{"compound": "aluminum nitride", "system": "Cr_Al defect, charge 0, spin 3/2, about Cs symmetry, nucleus: Al with 4 N at 1.89 to 1.90 Å, 3.13 Å from the atom with the most spin", "method": "DD-PBE0 on HSE06 geometries", "quadrupole coupling eQVzz/h of ²⁷Al [MHz]": 2.04, "net spin on the atom (in its Voronoi cell) [electrons]": 0.006}
{"compound": "α-aluminium oxide", "system": "Ga_Al-Zn_Al, charge +1, spin 1, about C1 symmetry, nucleus: Al with 6 O at 1.83 to 1.99 Å, 1.89 Å from the atom with the most spin", "method": "DD-PBE0 on HSE06 geometries", "remark": "HSE06, which gave the structure, may spread the hole too far", "quadrupole coupling eQVzz/h of ²⁷Al [MHz]": -2.78, "net spin on the atom (in its Voronoi cell) [electrons]": -0.008}